r2SCAN run on W6C5 (space group C2/m) (remark: doubtful: it includes the strain energy of another functional's geometry) finished: formation enthalpy = 0.10 eV atom⁻¹
PET-OMat-S (machine-learned potential) run on hexagonal IrCu (space group P6̄m2) finished: formation enthalpy = 0.11 eV atom⁻¹